Q: What does PBEsol give for Si: the Si(001) surface with 1 B, 1 P and 3 H added, and 1 Si removed, structure 94e8c1?
A: The E_rel (start = 0) is -0.27 eV.